DFT results

Task: estimate the DD-PBE0 result for interstitial oxygen in low-density amorphous InGaZnO4 (5.53 g/cm³) (at a site where it rests at charge 0 as a peroxide ion, with O bonded to Ga at 1.86 Å, and O bonded to Zn at 2.12 Å, Zn at 2.14 Å, In at 2.22 Å) (remark: a learned potential made the glass; not checked against measurements, and a related check on crystals missed; one site in one model).
Answer: (0/2-) defect level below the bottom of the conduction band 1.13 eV and (0/2-) defect level above the top of the valence band 2.60 eV